formula; system; method; remark; result
a-SiO₂; one Cl2 molecule, in the ring of 9 Si and 9 O forming one cell's limiting constriction, whose centre lies 2.46 Å from the nearest atom of the undistorted network, shortest contact 2.85 Å for Cl···O; r2SCAN+rVV10; "not checked against measurements; a learned potential made the glass"; "gas permeation barrier, taken as the maximum insertion energy along the easiest path through the glass with respect to the free gas 0.17 eV; migration barrier from the lowest-energy site to the highest saddle point on the most favorable path through the glass 0.75 eV; ZPE correction to the activation energy of permeation 0.03 eV"
a-SiOCN (11 at.% H, Si₄₀O₄₀N₁₈C₁₀H₁₄ supercell); one CO2 molecule; r2SCAN on r2SCAN+rVV10 geometries; "not checked against measurements; the glass is a bond-switching model; for the intact gas, which may also react with the glass"; "energy barrier for permeation from the gas phase to the highest saddle point on the most favourable path through the glass, median across 5 simulation cells 0.97 eV; diffusion energy barrier ΔE_diff (top of the easiest pathway through the glass, with the lowest-energy site as zero), median value for 5 cells 1.21 eV"
a-Si₂N₂O; one triplet O2 molecule, at one cell's bottleneck, in a ring of 6 Si, 5 N and 1 O atoms, centred 1.85 Å from the nearest atom of the undisturbed glass, closest contact O to N 2.36 Å; r2SCAN on r2SCAN+rVV10 geometries; "not checked against measurements; a learned potential made the glass; the search can miss sites where the gas takes an electron or reacts; for the intact gas, which may also react with the glass"; "gas permeation barrier, taken as the maximum insertion energy along the easiest path through the glass with respect to the free gas 3.23 eV; migration barrier from the lowest-energy site to the highest saddle point on the most favorable path through the glass 2.46 eV"
Si₃₆N₂₂C₂₈H₅₄ model of a-SiCN:H at 39 at% H; one N2 molecule, at the limiting aperture of a single model cell, centered 1.94 Å from the closest atom of the undeformed glass, with a nearest contact of 2.20 Å from diffusant N to network H; r2SCAN on r2SCAN+rVV10 geometries; "not checked against measurements; the glass is a bond-switching model; a lower path may be missing"; "gas permeation barrier, taken as the maximum insertion energy along the easiest path through the glass with respect to the free gas 0.73 eV; migration barrier from the lowest-energy site to the highest saddle point on the most favorable path through the glass 0.65 eV"
PSG with a 1:8 P:Si atomic ratio (modeled as Si₃₂P₄O₇₄); one Ar atom, passing through a ring of 11 Si, 1 P and 12 O at one periodic cell's bottleneck, centred 2.11 Å from the nearest atom of the undisturbed structure, closest contact 2.59 Å between Ar of the gas and O of the glass; PBE0-D3(BJ) on r2SCAN+rVV10 geometries; "not checked against measurements; the glass is a bond-switching model"; "gas permeation barrier, taken as the maximum insertion energy along the easiest path through the glass with respect to the free gas 1.06 eV; migration barrier from the lowest-energy site to the highest saddle point on the most favorable path through the glass 1.31 eV"
hydrogenated a-SiC containing 42 atom % H (Si₄₀C₄₄H₆₀ supercell); one H2 molecule, diffusion bottleneck in a single cell, Si12C12 ring, centred 1.54 Å from the closest atom of the pristine glass, closest contact H···H at 1.50 Å; PBE0-D3(BJ) on r2SCAN+rVV10 geometries; "not checked against measurements; the glass is a bond-switching model"; "gas permeation barrier, taken as the maximum insertion energy along the easiest path through the glass with respect to the free gas 0.69 eV; migration barrier from the lowest-energy site to the highest saddle point on the most favorable path through the glass 0.76 eV"
amorphous SiOₓ with x = 1.75 (modelled as Si40O70); one Ar atom, at one cell's bottleneck, in a ring of 7 Si and 7 O atoms, centred 1.96 Å from the nearest atom of the undisturbed glass, closest contact Ar to O 2.60 Å; r2SCAN+rVV10; "not checked against measurements; the glass is a bond-switching model"; "gas permeation barrier, taken as the maximum insertion energy along the easiest path through the glass with respect to the free gas 1.15 eV; migration barrier from the lowest-energy site to the highest saddle point on the most favorable path through the glass 1.43 eV; ZPE correction to the activation energy of permeation 0.02 eV"
Si₂₇C₁₈O₄₅H₅₄ supercell representing low-k OSG (SiCOH) with 2 terminal methyls per 3 Si; one Cl2 molecule, at the limiting aperture of a single model cell, centered 1.57 Å from the closest atom of the undeformed glass, with a nearest contact of 2.40 Å from diffusant Cl to network H; rev-vdW-DF2 on r2SCAN+rVV10 geometries; "not checked against measurements; the glass is a bond-switching model; for the intact gas, which may also react with the glass"; "gas permeation barrier, taken as the maximum insertion energy along the easiest path through the glass with respect to the free gas 0.34 eV; migration barrier from the lowest-energy site to the highest saddle point on the most favorable path through the glass 0.75 eV"
amorphous ZrO2; one H2 molecule, at one cell's bottleneck, in a ring of 4 Zr and 4 O atoms, centred 0.64 Å from the nearest atom of the undisturbed glass, closest contact H to O 1.90 Å; r2SCAN+rVV10; "not checked against measurements; a learned potential made the glass; bonds of the glass change; for the intact gas, which may also react with the glass"; "gas permeation barrier, taken as the maximum insertion energy along the easiest path through the glass with respect to the free gas 1.84 eV; migration barrier from the lowest-energy site to the highest saddle point on the most favorable path through the glass 1.60 eV; ZPE correction to the activation energy of permeation 0.20 eV"
hydrogen-free a-SiOC containing 9 at.% carbon (Si₄₂C₁₀O₆₄ cell); one H2O molecule, in the ring of 7 Si and 7 O forming one cell's limiting constriction, whose centre lies 2.28 Å from the nearest atom of the undistorted network, shortest contact 1.88 Å for H···O; r2SCAN on r2SCAN+rVV10 geometries; "not checked against measurements; the glass is a bond-switching model; for the intact gas, which may also react with the glass"; "gas permeation barrier, taken as the maximum insertion energy along the easiest path through the glass with respect to the free gas 0.30 eV; migration barrier from the lowest-energy site to the highest saddle point on the most favorable path through the glass 0.98 eV"
amorphous Si₃₆F₈O₆₈ representing fluorosilicate glass (SiOF) with 7 at.% F; one HCl molecule, in the ring of 7 Si and 7 O forming one cell's limiting constriction, whose centre lies 2.02 Å from the nearest atom of the undistorted network, shortest contact 1.80 Å for H···O; r2SCAN+rVV10; "not checked against measurements; the glass is a bond-switching model"; "gas permeation barrier, taken as the maximum insertion energy along the easiest path through the glass with respect to the free gas 0.82 eV; migration barrier from the lowest-energy site to the highest saddle point on the most favorable path through the glass 1.30 eV; ZPE correction to the activation energy of permeation 0.07 eV"
organosilicate glass (SiCOH) with CH3/Si = 1/3 (Si₃₀C₁₀O₅₅H₃₀ model); one NO molecule, at the limiting aperture of a single model cell, centered 1.45 Å from the closest atom of the undeformed glass, with a nearest contact of 2.37 Å from diffusant N to network H; PBE0-D3(BJ) on r2SCAN+rVV10 geometries; "not checked against measurements; the glass is a bond-switching model; the search can miss sites where the gas takes an electron or reacts"; gas permeation barrier, taken as the maximum insertion energy along the easiest path through the glass with respect to the free gas 0.45 eV
a-Si₄O₅N₂; one N2 molecule, diffusion bottleneck of a single cell, ring with 7 Si, 3 N and 4 O, center 2.13 Å from the nearest atom of the guest-free host, shortest contact d(N–O) = 2.53 Å; PBE0-D3(BJ) on r2SCAN+rVV10 geometries; "not checked against measurements; a learned potential made the glass"; "gas permeation barrier, taken as the maximum insertion energy along the easiest path through the glass with respect to the free gas 1.16 eV; migration barrier from the lowest-energy site to the highest saddle point on the most favorable path through the glass 1.23 eV"
amorphous SiO2 with one OH group to six Si (modelled as Si36O75H6); one Kr atom, at one cell's bottleneck, in a ring of 10 Si and 10 O atoms, centred 0.55 Å from the nearest atom of the undisturbed glass, closest contact Kr to H 2.52 Å; r2SCAN+rVV10; "not checked against measurements; the glass is a bond-switching model"; "gas permeation barrier, taken as the maximum insertion energy along the easiest path through the glass with respect to the free gas 2.22 eV; migration barrier from the lowest-energy site to the highest saddle point on the most favorable path through the glass 2.51 eV; ZPE correction to the activation energy of permeation 0.02 eV"
a-HfSiO₄; one triplet O2 molecule, bottleneck of one supercell, Hf3Si4O7 ring, centered 1.56 Å from the nearest atom of the pristine host, shortest guest–host distance 2.44 Å for O···O; r2SCAN+rVV10; "not checked against measurements; a learned potential made the glass; the search can miss sites where the gas takes an electron or reacts"; "gas permeation barrier, taken as the maximum insertion energy along the easiest path through the glass with respect to the free gas 1.40 eV; migration barrier from the lowest-energy site to the highest saddle point on the most favorable path through the glass 1.76 eV; ZPE correction to the activation energy of permeation 0.04 eV"
organosilicate glass (SiCOH) with 25% of the bridging O atoms replaced by CH₂ (Si₃₂C₁₆O₄₈H₃₂ supercell); one triplet O2 molecule; PBE0-D3(BJ) on r2SCAN+rVV10 geometries; "not checked against measurements; the glass is a bond-switching model; the search can miss sites where the gas takes an electron or reacts"; "energy barrier for permeation from the gas phase to the highest saddle point on the most favourable path through the glass, median across 5 simulation cells 0.51 eV; diffusion energy barrier ΔE_diff (top of the easiest pathway through the glass, with the lowest-energy site as zero), median value for 5 cells 0.73 eV"
borophosphosilicate glass with three B and two P to 14 Si (modelled as Si28B6P4O75); one He atom; rev-vdW-DF2 on r2SCAN+rVV10 geometries; "not checked against measurements; the glass is a bond-switching model"; "energy barrier for permeation from the gas phase to the highest saddle point on the most favourable path through the glass, median across 5 simulation cells 0.21 eV; diffusion energy barrier ΔE_diff (top of the easiest pathway through the glass, with the lowest-energy site as zero), median value for 5 cells 0.26 eV"
a-SiN:H ([H] = 20 at.%, cell composition Si₄₄N₆₂H₂₆); one triplet O2 molecule, at the diffusion-path bottleneck for a single cell, surrounding ring of 9 Si and 9 N, nearest atom of the undisturbed glass 1.79 Å from the centre, closest gas–glass pair O–H at 1.99 Å; rev-vdW-DF2 on r2SCAN+rVV10 geometries; "not checked against measurements; the glass is a bond-switching model; the search can miss sites where the gas takes an electron or reacts; for the intact gas, which may also react with the glass"; "gas permeation barrier, taken as the maximum insertion energy along the easiest path through the glass with respect to the free gas 0.88 eV; migration barrier from the lowest-energy site to the highest saddle point on the most favorable path through the glass 1.21 eV"
a-HfO₂; one N2 molecule; rev-vdW-DF2 on r2SCAN+rVV10 geometries; "not checked against measurements; a learned potential made the glass; for the intact gas, which may also react with the glass; in some cells the gas reacts beyond the saddle, or a lower path may be missing, or the gas is partly an ion, which semilocal DFT favours, or the gas only turns or shifts at the saddle"; "energy barrier for permeation from the gas phase to the highest saddle point on the most favourable path through the glass, median across 5 simulation cells 4.84 eV; diffusion energy barrier ΔE_diff (top of the easiest pathway through the glass, with the lowest-energy site as zero), median value for 5 cells 3.58 eV"
amorphous hydrogenated carbon (a-C:H) containing 36 at.% hydrogen (C₉₆H₅₄ model); one NO molecule, at the limiting aperture of a single model cell, centered 1.56 Å from the closest atom of the undeformed glass, with a nearest contact of 1.91 Å from diffusant N to network H; PBE0-D3(BJ) on r2SCAN+rVV10 geometries; "not checked against measurements; the glass is a bond-switching model; the search can miss sites where the gas takes an electron or reacts; the gas reacts beyond the saddle"; "gas permeation barrier, taken as the maximum insertion energy along the easiest path through the glass with respect to the free gas 1.38 eV; migration barrier from the lowest-energy site to the highest saddle point on the most favorable path through the glass 1.20 eV"
organosilicate glass (SiCOH) with one methyl group to each Si (modelled as Si22C22O33H66); one HF molecule, at one cell's bottleneck, centred 0.51 Å from the nearest atom of the undisturbed glass, closest contact H to O 1.57 Å; PBE0-D3(BJ) on r2SCAN+rVV10 geometries; "not checked against measurements; the glass is a bond-switching model; a lower path may be missing"; "gas permeation barrier, taken as the maximum insertion energy along the easiest path through the glass with respect to the free gas -0.09 eV; migration barrier from the lowest-energy site to the highest saddle point on the most favorable path through the glass 0.42 eV"
a-Al₂SiO₅; one He atom, passing through a ring of 3 Al, 3 Si and 6 O at one periodic cell's bottleneck, centred 1.84 Å from the nearest atom of the undisturbed structure, closest contact 2.15 Å between He of the gas and O of the glass; r2SCAN+rVV10; "not checked against measurements; a learned potential made the glass"; "gas permeation barrier, taken as the maximum insertion energy along the easiest path through the glass with respect to the free gas 0.84 eV; migration barrier from the lowest-energy site to the highest saddle point on the most favorable path through the glass 0.88 eV; ZPE correction to the activation energy of permeation 0.07 eV"